crystal  method  remark  average altermagnetic splitting ⟨ΔE⟩ from HSE06 [eV]
wolframite-type MoMnO4  a test of r2SCAN+U's magnetic order (no splitting calculated)  not an altermagnet  0.000